Simulation summary

[r²SCAN+rVV10] BeCdGe2As4 (I-4), (100)-oriented surface: IP = 5.04 eV
[r2SCAN meta-GGA] wolframite-type indium tantalate, (010)-oriented surface: IP = 7.31 eV
[r2SCAN meta-GGA] AgZn2BO4 (I-42m), (102)-oriented surface: IP = 5.82 eV
[r²SCAN+rVV10] cobalt antimony sulfide (P213), (100)-oriented surface, spin polarization neglected: IP = 5.01 eV
[r²SCAN+rVV10] BiSbS3 (Pnma), (100)-oriented surface: IP = 5.81 eV
[r²SCAN+rVV10] SrSiTeO6 (P312), (2-1-12) surface: IP = 6.54 eV
[r2SCAN meta-GGA] BaMgP2O7 (P21/c), (100) surface: IP = 5.74 eV
[r2SCAN meta-GGA] Sr2Ca(PO4)2 (R-3m), (0001)-oriented surface: IP = 4.45 eV